Calculated properties

N_O+H near the a-SiO2/a-InGaZnO4 interface (model 2), 1.5 Å into the amorphous InGaZnO4 from interface 1 | r²SCAN (remark: one site in one model; not checked against measurements) | binding energy (positive if bound) relative to interstitial H 5.0 Å into the amorphous InGaZnO4 (Fermi level at mid-gap of amorphous InGaZnO4): 0.85 eV | binding energy (positive if bound) relative to interstitial H 5.0 Å into the amorphous InGaZnO4 (Fermi level at the CBM of amorphous InGaZnO4): 1.80 eV